Computed values

Within SevenNet-0 (machine-learned potential), orthorhombic Mn₂PAs (Pmc2₁, no. 26) (+1.5% (001) biaxial strain) is found to have a strain energy of 2.600 meV atom⁻¹ and a mean in-plane stress (negative in compression) of 2.171 GPa.
Within SevenNet-l3i5 (machine-learned potential), orthorhombic Ga₄O₄TeSe (Cmmm, no. 65) is found to have a cell volume per atom of 14 Å³/atom.
Within PET-OMAD-S (machine-learned potential), trigonal Sr₃SiS (P3m1, no. 156) (at 2 GPa) is found to have a cell volume per atom of 30 Å³/atom.
orthorhombic TiSnO₃ (Amm2, no. 38) was studied in r2SCAN, where its directional harmonic mean hole mass ⟨1/m_h*⟩⁻¹ equals 0.483 m0.
CuPt-ordered InGaSb2 (R3m) was studied in PBE, where its cell volume per atom equals 33 Å³/atom.
trigonal Zn₂Cd₂S₃Se (P3m1, no. 156) (+0.5% uniaxial strain parallel to [0001]) was studied in Stillinger-Weber (force field), where its cell volume per atom equals 23 Å³/atom.
hexagonal moly disilicide was studied in PBEsol, where its compression modulus equals 222 GPa. Measurements on MoSi2 (I4/mmm) find a bulk modulus of 210 GPa.
tetragonal TiZrBa₂O₆ (P4/mmm, no. 123) was studied in MACE-MPA-0 (machine-learned potential), where its cell volume per atom equals 14 Å³/atom.